Calculated properties

We ran r2SCAN+rVV10 on monoclinic BeLi2Se2 (No. 10) and found that its formation energy is -1.17 eV/atom.
We ran r2SCAN+rVV10 on hexagonal InPd (No. 191) and found that its volume is 20.0 Å³/atom.
We ran a learned potential, on a structure that the potential relaxed and DFT didn't on orthorhombic Na2KNO3 (No. 25) and found that its volume by a learned potential, on a structure that it relaxed and DFT didn't is 15.22 Å³ per atom, its formation energy by a learned potential, on a structure that it relaxed and DFT didn't is -1.108 eV per atom and its energy above rivals by a learned potential, on a structure that it relaxed and DFT didn't is 89 meV per atom.
We ran HSE06+D3 on tetragonal Pd2OBr2 (No. 141) and found that its calculated least direct gap is 2.19 eV, its density is 6.41 g/cm³ and its energy above competing phases is 43 meV/atom.